Formula & Space group & Case & Method & Surface formation energy [J/m2] \\
\hline
double perovskite La₂ZnIrO₆ & - & (010) surface & r²SCAN & 1.33 \\
Y$_{2}$Cu$_{2}$In & P4/mbm & (001) facet & r²SCAN & 1.35 \\
niobium tetraiodide (NbI$_{4}$) & Cmc2$_{1}$ & (010) facet & r2SCAN+rVV10 & 0.17 \\
Ca$_{2}$HfO$_{4}$ & Pbca & (001) facet & r²SCAN & 1.00 \\
LaAg$_{8}$Al$_{4}$ & I4/mmm & (111) facet & r²SCAN & 1.11 \\
HgP$_{4}$ & P$\bar{3}$m1 & (0001) facet & r2SCAN+D4 & 0.13 \\
Cs$_{2}$SiB$_{4}$O$_{9}$ & C2 & (10$\bar{1}$) facet & r²SCAN & 0.72 \\
NaErMo2O8 & I-4 & (114) surface & r²SCAN & 0.69 \\